clean Ru(0001) surface, reaction Ru(PhEt)(Et-chd) → Ru(PhEt)* + Et-chd* (Ru(PhEt)(Et-chd) = (1-ethyl-1,4-cyclohexadiene)(ethylbenzene)ruthenium) at a full inhibitor layer of (dimethylamino)trimethylsilane (bound by SiMe3(NMe2) → SiC5H14N* + ½ H2; 1.9 per nm²), 1.57 nm² cell by optB88-vdW//r2SCAN+rVV10 (remark: not checked against measurements; from a constrained structure, not a true saddle; the inhibitors move aside, over an unknown barrier) → transition-state energy (relative to the separated reactants) 1.93 eV, activation barrier (from the adsorbed state) 2.62 eV, shift of the transition-state energy by the inhibitor (inhibited less uninhibited surface, each at its best site) 3.75 eV
amorphous HfO2 with 6.7 OH/nm², reaction [C6H13S]* + HfCp(NMe2)3 → NMe2* + [C6H13S]Hf(C5H5)(NMe2)2 (HfCp(NMe2)3 = (cyclopentadienyl)tris(dimethylamido)hafnium) at a full inhibitor layer of hexanethiol (bound by HexSH + OH* → C6H13S* + H2O; 4.2 per nm²), less one molecule per cell,, 1.19 nm² cell by ωB97M-V//r2SCAN+rVV10 (remark: not checked against measurements; from a constrained structure, not a true saddle; one patch of a glass that a learned potential made) → transition-state energy (relative to the separated reactants) 0.28 eV, activation barrier (from the adsorbed state) 1.36 eV
methylated a-SiO2 slab modeling SiOCH, bearing 2.8 Si-CH3 groups and 1.4 OH groups per nm², reaction Ru(dmbd)(CO)3 → Ru(dmbd)(CO)2* + CO (Ru(dmbd)(CO)3 = tricarbonyl(2,3-dimethylbutadiene)ruthenium) at a full inhibitor layer of acetic acid (bound by AcOH + OH* → C2H3O2* + H2O; 0.7 per nm²), 1.45 nm² cell by optB88-vdW//r2SCAN+rVV10 (remark: not checked against measurements; an unconfirmed saddle; one patch of a glass that a learned potential made; the slab may have a lower form) → transition-state energy (relative to the separated reactants) 0.80 eV, activation barrier (from the adsorbed state) 1.63 eV, shift of the transition-state energy by the inhibitor (inhibited less uninhibited surface, each at its best site) 0.11 eV
β-phase Si3N4(0001) covered by 6.0 OH and 6.0 NH per nm², reaction Ru(tmm)(CO)3 → Ru(tmm)(CO)2* + CO (Ru(tmm)(CO)3 = tricarbonyl(trimethylenemethane)ruthenium) at a full inhibitor layer of bis(dimethylamino)dimethylsilane (bound by SiMe2(NMe2)2 + H* → SiC4H12N* + C2H7N; 2.0 per nm²), less one molecule per cell,, 1.50 nm² cell by r2SCAN+rVV10 (remark: not checked against measurements; the reference layer relaxed to a lower form; the slab has a lower form) → transition-state energy (relative to the separated reactants) 0.99 eV, activation barrier (from the adsorbed state) 1.69 eV, shift of the transition-state energy by the inhibitor (inhibited less uninhibited surface, each at its best site) -0.14 eV, reaction energy (from the separated reactants to the adsorbed products) 0.73 eV, reaction energy (from the separated reactants to the separated products) 0.74 eV
bare W(110), reaction Hf(NMe2)4 → C8H23HfN4* + H* (by C-H scission; Hf(NMe2)4 = tetrakis(dimethylamido)hafnium) at a full inhibitor layer of butylphosphonic acid (bound by BuPO3H2 → PC4H10O3* + ½ H2; 5.4 per nm²), less one molecule per cell,, 1.48 nm² cell by rev-vdW-DF2//r2SCAN+rVV10 (remark: not checked against measurements; from a constrained structure, not a true saddle; the reference layer relaxed to a lower form) → transition-state energy (relative to the separated reactants) 4.02 eV, activation barrier (from the adsorbed state) 4.63 eV, shift of the transition-state energy by the inhibitor (inhibited less uninhibited surface, each at its best site) 7.06 eV
amorphous Al2O3 with 7.2 OH/nm², reaction [C6H6N]* + MoO2Cl2 → Cl* + [C6H6N]MoO2Cl at a full inhibitor layer of aniline (bound by aniline + OH* → C6H6N* + H2O; 4.5 per nm²), 1.11 nm² cell by rev-vdW-DF2//r2SCAN+rVV10 (remark: not checked against measurements; from a constrained structure, not a true saddle; one patch of a glass that a learned potential made; the constraint may raise the top; the slab has a lower form) → transition-state energy (relative to the separated reactants) 1.22 eV, activation barrier (from the adsorbed state) 1.48 eV